Calculated properties

MoSi2-type PdTi₂(110) surface, 11.0-Å-thick slab; PET-OMAD-S (machine-learned potential); surface energy: 1.93 J/m2
rutile ZnF₂; GGA-PBEsol; static dielectric constant: 8.1